When the transition state of the gas-phase reaction Hf(N(CH3)2)3Cp + SiH(NH2)3 → HfH(N(CH3)2)3 + Si(NH2)3(cyclo[CHCHCHCHCH]) (singlet path; second reactant: a molecular model of a hydride on nitride; surface modeled: silicon nitride) is calculated with ωB97X-D3(BJ) (remark: another of the model's groups binds in the highest saddle, which may lie too low), the interatomic distance R(Si-C) of the incipient bond is 2.09 Å and the BO_Mayer(Si–C) of the forming bond is 0.74.
We ran HSE06 on Mg incorporated on the Ti sublattice (Mg_Ti) in rutile TiO2 (P42/mnm, #136) (N↑ − N↓ equivalent to 0 μB at q = 0 and 1 μB at q = -1, higher-lying local minimum at q = -1) (remark: the same atoms are lower as another defect; one charge is never the lowest (negative U); depends on the cell's size; the host also self-traps holes; such values missed their lab check) and found that its luminescence band width at 0 K for capture of a hole by the defect with charge -1 is 0.55 eV.
When an O atom (neighbours Zn at 1.79 Å (which has 3 O), Zn at 1.91 Å (4 O), Zn at 1.91 Å (4 O); 3.02 Å from the defect) at an O vacancy (charge 0; the missing O was bonded to 1 Ga and 2 Zn; nearest metals Ga at 1.5 Å, Zn at 1.5 Å, Zn at 2.2 Å, Zn at 3.2 Å and Zn at 3.6 Å) in amorphous gallium-zinc oxide (1:5 Ga:Zn) (broadening = 1 eV, energy calibrated to expt. ZnO peak) is calculated with r2SCAN with half a core hole (remark: not checked against measurements; a learned potential made the glass), the X-ray absorption cross-section σ at O K-edge peak 1 of 4 is 0.88 Mb, the maximum cross-section σ_max of O K-edge absorption peak 2 of 4 is 0.92 Mb, the O K-edge NEXAFS cross section at the 3rd of 4 maxima is 0.56 Mb and the cross section at the 4th of 4 maxima in the O K-edge XANES is 0.61 Mb.
When an O atom (bonded to 4 Zn; 3.46 Å from the defect) at interstitial H (charge -1; as H on metal; nearest metals Zn at 1.6 Å, In at 1.9 Å, Zn at 2.4 Å, Zn at 3.1 Å and Zn at 3.4 Å) in amorphous In-Zn oxide (In:Zn = 1:3) is calculated with r2SCAN (remark: such values missed their lab check; a learned potential made the glass; usually not the lowest form at this charge), the ¹⁷O quadrupolar coupling constant C_Q is 1.49 MHz and the electric field gradient asymmetry parameter is 0.79.